Calculations on Pt4Se (space group P-421c, No. 114) with PBEsol yield a calculated band gap Eg of 0.00 eV.
Calculations on Mg2PSb3 (space group Cmc21) with HSE06 yield a calculated band gap Eg of 0.64 eV.
Calculations on Ti3Nb3Ir2 (space group Pmm2, No. 25) with r2SCAN yield a calculated band gap Eg of 0.00 eV.
With r2SCAN, we obtain for CeFeGa2 (space group Cmcm, No. 63) a calculated band gap Eg of 0.00 eV.
With MN12-SX, we obtain for Mg3Nb6O11 (space group P-3m1, No. 164) (ε_biax = -2.25% in the (0001) plane, all other strains zero) a calculated band gap Eg of 1.22 eV.
Calculations on Co2Pd2Fe (space group I4mm, No. 107) with PBEsol+DMFT yield a calculated band gap Eg of 0.00 eV.
As measured, BN (P63/mmc) has a band gap of 5.97 eV (hexagonal, bulk). With HSE06@PBE, we obtain for h-BN (space group P63/mmc) a calculated band gap Eg of 4.82 eV.
With HSE03, we obtain for Mo2Re2S3Te5 (space group P3m1) (at 2 GPa) a calculated band gap Eg of 0.00 eV.
Calculations on Pb3Ge5Se2Te6 (space group Cm, No. 8) (-1% strain applied along the [100] axis) with LDA yield a calculated band gap Eg of 0.47 eV.
Calculations on C4Br4S3 (space group P-1) (-1.5% biaxial strain in the (010) plane) with DSH yield a calculated band gap Eg of 3.90 eV.
With B3LYP, we obtain for Na2AgCoCl6 (space group P-3m1, No. 164) a calculated band gap Eg of 2.86 eV.
In experiments on LiBr (NaCl structure, Fm-3m) at ambient pressure, the band gap is 7.95 eV. With optB88-vdW, we obtain for wurtzite lithium bromide (space group P63mc, No. 186) (at 1.5 gigapascals) a calculated band gap Eg of 5.21 eV.
Calculations on Sn7Ge6Si (space group R3m) with r2SCAN yield a calculated band gap Eg of 0.00 eV.
With HSE06, we obtain for BaZnBiSb (space group I4/mmm, No. 139) a calculated band gap Eg of 0.00 eV.
Calculations on Al4NPAs2 (space group P3m1) with HSE06 yield a calculated band gap Eg of 0.53 eV.
Calculations on ordered PbSnAs0.5Sb1.5 (space group C2/m, No. 12) with HSE12s yield a calculated band gap Eg of 0.00 eV.
Calculations on Sn4H8N2S2 (space group C2/c) (-2% biaxial strain in the (001) plane) with DSH yield a calculated band gap Eg of 3.23 eV.
With evGW0@r²SCAN, we obtain for Y3NbO7 (space group Cmcm) a calculated band gap Eg of 4.93 eV.
With PBEsol, we obtain for Ag2CuAl3 (space group P4/mmm, No. 123) (lattice parameters set to Rh2CuAl3 values) a calculated band gap Eg of 0.00 eV.
With GW (G₀W₀@HSE06), we obtain for Na3Ba3As2Bi (space group P-62m, No. 189) (at 1.5 gigapascals) a calculated band gap Eg of 1.72 eV.
With PBEsol, we obtain for Ag2ScAlS2Te2 (space group C2) a calculated band gap Eg of 0.90 eV.
With TPSS, we obtain for LaTlSeTe (space group R3m, No. 160) a calculated band gap Eg of 1.43 eV.
In experiments on AgAlTe2 (chalcopyrite, I-42d) at ambient pressure, the band gap is 2.27 eV (direct). Calculations on chalcopyrite silver aluminum ditelluride (at 3 gigapascals) with HSE06 yield a calculated band gap Eg of 2.31 eV.
With HSE06, we obtain for YFeC2 (space group P4/nmm, No. 129) a calculated band gap Eg of 0.00 eV.
Calculations on HgZn5Se2Te4 (space group P3m1, No. 156) with HSE06 yield a calculated band gap Eg of 0.76 eV.
Calculations on Ba2CeSnO6 (space group Fm-3m) with HISS yield a calculated band gap Eg of 5.20 eV.
With B3PW91, we obtain for cadmium metavanadate (space group Amm2, No. 38) a calculated band gap Eg of 3.65 eV.
With PBEsol, we obtain for TaNb2Ni2Al7 (space group Cm, No. 8) (-3% strain applied along the [010] axis) a calculated band gap Eg of 0.00 eV.
Calculations on Te2O2SeS (space group Pm, No. 6) ((001) in-plane biaxial strain of +1%) with rev-vdW-DF2 (remark: doubtful: it relaxed to a cell whose proportions differ from the given one's by over 8%) yield a calculated band gap Eg of 1.12 eV.
Calculations on C16H8N2 (space group P-1, No. 2) (at 2 gigapascals) with LDA yield a calculated band gap Eg of 1.29 eV.
Calculations on Na2ZrSeO6 (space group R-3, No. 148) with M06-HF yield a calculated band gap Eg of 11.36 eV.
Experimentally, unstrained InF3 (R-3c) has a band gap of 8.2 eV. With PBE0@PBE, we obtain for indium trifluoride (space group R-3c, No. 167) ((0001) in-plane biaxial strain of +1.5%) a calculated band gap Eg of 7.07 eV.